DFT results

* TaNb2SiGe (Pmc21): BEEF-vdW near-Fermi-level density of states (DOS, window half-width ≈ 0.4 eV) 0.552 states/eV per atom